slab model of the orthorhombic Pca21 ZrO2 (011) surface (free-standing, 8 cation layers), in-plane lattice biaxially strained by -3%, c is the polar axis, negative face decorated with H⁺ and positive face with OH⁻, each at 1 per 36 Å² by r2SCAN+rVV10 (remark: not checked against measurements; it may have no barrier to the lower form; only metastable) -> projection of the mid-slab polar displacement onto its bulk direction, normalized by the bulk magnitude 78 %, magnitude of the in-plane cation–anion polar displacement at the film center 0.104 Å, polar displacement of cations relative to anions at the film center, toward the positive surface 0.223 Å
a free-standing (111) film of 3 cation layers cut from polar orthorhombic (Pca21) HfO2, polar axis c, with 4 H2O taken up on each face per 45 Å² cell by r2SCAN+rVV10 (remark: not checked against measurements) -> projection of the mid-slab polar displacement onto its bulk direction, normalized by the bulk magnitude 72 %, magnitude of the in-plane cation–anion polar displacement at the film center 0.207 Å, polar displacement of cations relative to anions at the film center, toward the positive surface 0.068 Å
slab model of the orthorhombic Pca21 Hf0.5Zr0.5O2 (110) surface (free-standing, 8 cation layers), polar axis c, Hf and Zr in alternate planes, in-plane lattice relaxed, with areas as cut, bare by r2SCAN+rVV10 (remark: not checked against measurements) -> projection of the mid-slab polar displacement onto its bulk direction, normalized by the bulk magnitude 95 %, magnitude of the in-plane cation–anion polar displacement at the film center 0.275 Å, out-of-plane cation–anion polar displacement magnitude δ_⊥ at the film center 0.000 Å